DFT results

Calculations on orthorhombic potassium metaniobate with HSE06 hybrid DFT yield a calculated band gap E_g of 3.42 eV.

Calculations on rhombohedral NaTlSr2Cl6 (space group R3) with HSE06 hybrid DFT yield a calculated band gap E_g of 5.31 eV.

With GW (G0W0 from r²SCAN), we obtain for monoclinic Sm2SCl4 (space group C2/c) (remark: 4f levels left out) a calculated band gap E_g of 5.60 eV.

Calculations on tetragonal Cs4US5 (space group I4) with HSE06 hybrid DFT yield a calculated band gap E_g of 2.23 eV.